Simulation summary

compound, system, functional, remark, r(O-Ru) [Å], O–C(ads) bond length [Å]
"Ru(0001), with a quarter layer of O in hcp hollows (2×2)", "surface O atom (bonded to Ru, and to C of the adsorbate; 0.8 Å above the adsorbate-free surface's top heavy atom) beside reacted dicobalt hexacarbonyl tert-butylacetylene (split into C12H9Co2O6 (on O and Ru) and H (on Ru)), coverage 0.57 per nm²", r²SCAN+rVV10, other products may be lower, 2.13, 1.29